DFT results

## C6 Hf2 Nb1 Ta3 in No. 10, molybdenum-on-tantalum substitution (site 1 of 2), 1 in 6
GGA-PBEsol results
density of states within about 0.4 eV of the Fermi energy: 0.320 states/eV per atom

## B1 InN, neutral carbon interstitial defect, 32-atom cell
GGA-PBEsol results
density of states within about 0.4 eV of the Fermi energy: 0.129 states/eV per atom

## Hf1 S2 Se2 W1 in No. 6
optB86b-vdW results
density of states within about 0.4 eV of the Fermi energy: 0.539 states/eV per atom

## Sn1 Ti3 in No. 221, neutral titanium monovacancy, 32-atom cell
GGA-PBE results
density of states within about 0.4 eV of the Fermi energy: 1.456 states/eV per atom